compound & space group & case & method & result \\
\hline
rock-salt TiN & No. 225 & - & DFT-r2SCAN & DOS within ~0.2 eV of E$_{F}$ 0.411 states/eV per atom; average Fermi velocity 7.253 10⁵ m/s \\
trigonal ordered MoSTe$_{0.5}$Se$_{0.5}$ & No. 156 & +1% [11-20] uniaxial strain & HSE06@PBE & computed E$_{g}$ (direct) 1.440 eV \\
cubic TiSiO$_{4}$ & No. 216 & applied [110]–[001] shear of +3.6% & DFT-HSE06 & computed E$_{g}$ (direct) 5.879 eV \\
hexagonal HfWN$_{2}$ & No. 187 & (0001) plane strained biaxially by +2.4%, remaining dimensions unchanged & DFT-r2SCAN & DOS within ~0.2 eV of E$_{F}$ 0.256 states/eV per atom; average Fermi velocity 2.623 10⁵ m/s; strain energy 28.76 meV/atom; mean in-plane stress (negative in compression) 17.04 GPa \\